YAlC (0 2 1) (space group #63), top layer Y, then AlC | r2SCAN+rVV10 | surface energy σ 1.7 J m⁻²
orthorhombic LaGaO3 (space group Pnma), (011) surface, ending in half a plane of O over half a plane of Ga, half a plane of O and LaO | r²SCAN | surface energy σ 1.5 J m⁻²
strontium orthostannate (0 0 1) (space group #64), top layer half a layer of O, then O | r²SCAN | surface energy σ 1.1 J m⁻²
pseudowollastonite (calcium metasilicate) (space group #15), (1 1 2) face, top layer O (out of SiO4), then Ca (out of CaSi), O, half a layer of Ca2Si2O4, O, O, Si (out of CaSi), CaO2, SiO3 (out of SiO4) and Ca2SiO2 | r²SCAN | surface energy σ 0.9 J m⁻²